Calculated properties

Calculations on NaCdCl$_{3}$ (space group Pm$\bar{3}$m, cubic) with DFT-LDA yield a frequency of the lowest Γ-point optical mode (negative values denote imaginary frequencies) of -95.62 cm⁻¹.
With PET-MAD-S 1.6 (machine-learned potential), we obtain for RbCl$_{2}$F (space group P4/mmm, tetragonal) a frequency of the lowest Γ-point optical mode (negative values denote imaginary frequencies) of 64.74 cm⁻¹.
With r²SCAN, we obtain for Ca$_{3}$Al$_{2}$As$_{4}$ (space group C2/c, monoclinic) ((010) in-plane biaxial strain of +2.4%, no out-of-plane cell relaxation) a frequency of the lowest Γ-point optical mode (negative values denote imaginary frequencies) of 52.67 cm⁻¹.
Calculations on Ca$_{2}$La$_{2}$CuAgP$_{4}$ (space group Cm, monoclinic) with GGA-PBEsol yield a frequency of the lowest Γ-point optical mode (negative values denote imaginary frequencies) of 72.08 cm⁻¹.